[HSE06 on r2SCAN+rVV10 geometries] a free-standing (001) film of 6 cation layers cut from monoclinic (P21/c) Hf0.5Zr0.5O2, Hf and Zr in alternate planes, at +3% biaxial strain, bare (remark: not checked against measurements; the k-mesh can miss a band edge): electron affinity (from the bulk band edge, mean of both faces) = 2.85 eV
[r2SCAN+rVV10] unsupported 8-cation-layer (110) slab cleaved from ferroelectric o-HfO2 (Pca21), polar axis along c, under -3% biaxial strain, clean surfaces (remark: not checked against measurements; it may have no barrier to the lower form; only metastable; the k-mesh can miss a band edge): electron affinity (from the bulk band edge, mean of both faces) = 1.14 eV
[HSE06 on r2SCAN+rVV10 geometries] free-standing (100) slab of monoclinic (P21/c) ZrO2 with 6 cation layers, 1 HCl adsorbed on each surface per 28 Å² cell (remark: not checked against measurements; sensitive to the arrangement of H; the k-mesh can miss a band edge): electron affinity (from the bulk band edge, mean of both faces) = 4.25 eV